Simulation summary

compound  symmetry  theory  calculated band gap [eV]
HfSiS<sub>4</sub>  C2/m  HSE  2.1